formula & space group & case & theory & remark & result \\
\hline
SrO & P63/mmc & +2% biaxial strain in the (11-20) plane & PET-OMat-S+D3(BJ) (machine-learned potential) & - & energy relative to the unstrained cell 8.075 meV/atom; mean in-plane stress, positive in tension 3.650 GPa \\
LaMn₂Sn₂ intermetallic & I4/mmm & - & PBEsol & not the ground state & density 7.216 g/cm³; mean distance to the nearest neighbour 2.800 Å; lattice constant a 4.389 Å; lattice constant c 11.62 Å; mean distance from the La site to its 8 nearest neighbours 3.416 Å \\
aluminum sulfide (Al₃S₂) & R3̄m & on the lattice of Al3Se2 & PBEsol & - & density of states within about 0.2 eV of the Fermi level 0.211 states/eV per atom; elastic constant C11 67.35 GPa; elastic constant C12 15.60 GPa; elastic constant C13 25.30 GPa; elastic constant C33 -26.45 GPa; elastic constant C44 29.33 GPa \\
γ-nitrogen (N) & - & - & rev-vdW-DF2 & doubtful: two programs disagree under rev-vdW-DF2 & volume 21.0 Å³/atom \\
HgZn₇S₇Se & P3m1 & - & B3PW91 & - & computed smallest direct gap 1.538 eV; median energy of the optical transitions 7.325 eV \\
C6H12O6Re2S2 & P-1 & at 2 GPa & HSE06 & - & computed smallest direct gap 3.164 eV \\
β-oxygen & - & +2% biaxial strain in the (0001) plane & r2SCAN & - & net magnetic moment 1.00 μB/atom \\
Sc₂AgZn intermetallic & Cmcm & - & LDA (VWN) & - & density of states within about 0.2 eV of the Fermi level 0.926 states/eV per atom \\
lanthanum yttrium copper silicide (LaYCu₄Si₄) & Cmmm & - & r²SCAN+rVV10 & - & volume 16.2 Å³/atom \\
In4AlPAs4 & Cm & +2% biaxial strain in the (001) plane, other dimensions held & HSE06 & - & computed smallest direct gap 0.738 eV \\
Sr₃Cu₂Fe₂O₅S₂ & I4/mmm & +1% biaxial strain in the (001) plane & PBEsol & - & density of states within about 0.4 eV of the Fermi level 0.319 states/eV per atom; spin polarisation near the Fermi level -26.25 %; largest spin moment on one atom 3.102 μB; energy relative to the unstrained cell 1.633 meV/atom; mean in-plane stress, positive in tension 1.943 GPa \\
TiMo3S2Te6 & P3m1 & - & M06-SX & - & density of states within about 0.4 eV of the Fermi level 0.123 states/eV per atom \\
ordered Mg₀.₂₅Cd₀.₇₅Se & R3m & - & HSE06 & - & computed band gap 1.85 eV \\
Ru₉Al intermetallic & P6̄m2 & -0.5% biaxial strain in the (11-20) plane & r2SCAN & - & density of states within about 0.2 eV of the Fermi level 0.760 states/eV per atom; energy relative to the unstrained cell 1.415 meV/atom; mean in-plane stress, positive in tension -3.181 GPa \\
Co3NiAl2 & Cm & +1.6% biaxial strain in the (100) plane, other dimensions held & r2SCAN & - & mean distance to the nearest neighbour 2.493 Å; shortest distance from Ni to its first shell of neighbours 2.482 Å; longest distance from Ni to its first shell of neighbours 2.711 Å \\
silver aluminum gallium selenide (Ag₄AlGa₃Se₈) & C2 & on the lattice of Ag4AlGa3S8 & N12-SX & doubtful: the cells may differ in a second way, such as a distortion that only some of them made, so their differences needn't come from the stated change & computed smallest direct gap 2.078 eV \\
calcium platinum sulfide (CaPtS₃) & P6₃/mmc & - & SCAN & doubtful: it includes the strain energy of another functional's geometry & formation energy -0.94 eV/atom \\
magnesium gallium phosphide (Mg₃Ga₂P₄) & C2/c & at 6 GPa & r2SCAN & - & volume 18.3 Å³/atom \\
BeAg₂GeTe₄ & Ama2 & on the lattice of BeAg2SnTe4 & HSE06 & - & computed smallest direct gap 0.411 eV \\
MoTaNb₂W₄ intermetallic & C2/m & - & r2SCAN & - & volume 16.5 Å³/atom \\
barium niobium phosphide (BaNbP₂) & R3̄m & - & rev-vdW-DF2 & doubtful: it includes the strain energy of another functional's geometry & formation energy -0.84 eV/atom \\
C₅H₁₀N₂Te₂ & C2/c & at 2 GPa & r²SCAN+D3(BJ) & - & longest distance from Te to its first shell of neighbours 2.236 Å; change in volume -10.94 % \\
monoclinic Nb₁₂WO₃₃ & - & -1% biaxial strain in the (100) plane & HSE06 & - & computed band gap 3.57 eV \\
NiCo₃ intermetallic & P4/mmm & - & LDA & doubtful: it includes the strain energy of another functional's geometry & formation energy 0.15 eV/atom \\
manganese tantalum sulfide (Mn₂TaS₄) & C2/m & - & PBEsol & - & density 6.490 g/cm³; mean distance to the nearest neighbour 2.325 Å; lattice constant a 12.62 Å; lattice constant b 3.212 Å; lattice constant c 5.921 Å; β of the conventional cell 116.7 ° \\
strontium silver sulfide (SrAg₂S₂) & I4/mmm & - & optB88-vdW & - & bulk modulus 63 GPa \\
Au₅Co intermetallic & Cmmm & no spin & r2SCAN & - & volume 16.4 Å³/atom \\
Ge₆H₁₂N₃OP & R3m & - & r²SCAN+rVV10 & - & computed smallest direct gap 2.850 eV \\
ordered Ga₀.₅Al₀.₅As & P3m1 & on the lattice of GaAlP2 & HSE06 & - & mean electron effective mass 0.27 m_e \\
SnSeO₅ & C2/c & at 3 GPa & HSE06 & - & onset of strong absorption (10 per μm) 5.330 eV; reflectance at 589 nm 8.416 %; refractive index at 589 nm 1.817; extinction coefficient at 589 nm 0.000; refractive index at 193 nm 2.002; extinction coefficient at 193 nm 0.423 \\
AuAg₈ intermetallic & I4/mmm & +1.5% biaxial strain in the (001) plane & PBEsol & - & computed band gap 0.00 eV \\
TaHg₃ intermetallic & P6̄m2 & on the lattice of TaAu3 & PBEsol & - & density of states within about 0.2 eV of the Fermi level 0.501 states/eV per atom; mean Fermi velocity 5.305 10⁵ m/s; shear modulus (Hill average) 57.85 GPa; Young's modulus (Hill average) 160.6 GPa; elastic constant C11 308.5 GPa; elastic constant C12 222.1 GPa \\